- GeO2 on Ge(001) (model 2), O atom (bonded to 2 Ge at 1.76 Å with an angle of 143°; 1.7 Å into the Ge from the interface) in a stack: r2SCAN ΔSCF on HSE06 geometries (remark: atoms' shifts narrowly missed their lab check; one small model of the interface; includes this model's interface dipole) O 1s binding energy shift relative to the average inside the amorphous GeO2 -1.15 eV